DFT results

r²SCAN predicts that orthorhombic NiMg2P (#38) has a theoretical band gap of 0.00 eV. r²SCAN gives La8CoNi2Rh (P2/m) a mean Bader basin volume (La) of 30.6 Å³, a mean Bader basin volume (Co) of 27.8 Å³, a mean Bader basin volume (Ni) of 30.6 Å³ and a mean Bader basin volume (Rh) of 35.4 Å³. r²SCAN gives the 151Eu Mössbauer spectrum of orthorhombic MnEuRbO3 (#63) an isomer shift against EuF3 (Eu) of -1.7 mm/s. r²SCAN+U gives orthorhombic InCoSr2O5 (#36) an electron density of states mass of 19 m_e, an effective density of conduction states at 300 K of 2.1e+21 per cm³, a distance to the next conduction band of its spin of 0.00 eV, a hole mass of 6.3 m_e, a hole density of states mass of 9.3 m_e and an effective density of valence states at 300 K of 7.1e+20 per cm³. r²SCAN+rVV10 gives rhombohedral BiGdSe3 (#160) a volume of 29.0 Å³ per atom. r²SCAN gives Hf3Fe2In3 (P-62m) an electrons per atom (filled shells, In 5p) of 2.3 and a band centre from the Fermi level (filled shells, In 5p) of -3.14 eV. r²SCAN gives rhombohedral Os3UTl2O12 (#166) a volume of 15.4 Å³ per atom. r²SCAN gives orthorhombic GaZnAg4 (#25) a quadrupole coupling size (Ga) of 18.1 MHz and a highest NQR line (Ga) of 9.11 MHz.